Simulation summary

With SevenNet-0 (machine-learned potential), we obtain for Hf2SiNb2N5 (space group Immm, #71) a polycrystalline shear modulus in the Voigt-Reuss-Hill approximation of 91.24 GPa, an aggregate Young's modulus Y (VRH) of 234.2 GPa, an isotropic Poisson ratio (VRH) of 0.283, a speed of sound (longitudinal, polycrystalline) of 5.495 km/s, a polycrystalline transverse sound velocity of 3.022 km/s and a Θ_D (elastic) of 455.8 K. With PBE, we obtain for RbGaSiO4 (space group P63, #173) a volume per atom of 16 Å³ per atom. With LAK, we obtain for KGaBr3 (space group R3c, #161) a DOS within ~0.2 eV of E_F of 0.175 states/eV per atom. With PBE+rVV10L, we obtain for MoFeCdAl9 (space group P-6m2, #187) a DOS within ~0.4 eV of E_F of 0.474 states/eV per atom.